Calculated properties

Q: What does r²SCAN+rVV10 give for ZrCl4 adsorbed on hydroxylated α-Al2O3(0001), with 5.1 terminal OH and 5.1 bridging OH per nm² (coverage 0.73 per nm², intact) (remark: a bond of the surface opens)?
A: The shortest bond from adsorbate Zr to surface O is 2.32 Å, the d_min(H···Cl) for O-H···Cl hydrogen bonds donated by the surface is 2.18 Å and the largest Zr-Cl bond length change, adsorbed minus free molecule is 0.146 Å.